DFT results

r²SCAN run on ferroelectric orthorhombic HfO2, Mg substitutional on Hf neighboring a Ta substitutional on Hf (Mg_Hf–Ta_Hf) (remark: the host may rearrange around Mg_Hf–Ta_Hf(+2); a lower state of Mg_Hf–Ta_Hf(+2) may be missing; the host may rearrange around Mg_Hf(+1)) finished: binding energy of the complex for Mg_Hf (q = +1) + Ta_Hf (q = +1) → (Mg_Hf-Ta_Hf) (q = +2) (positive if bound) = 0.49 eV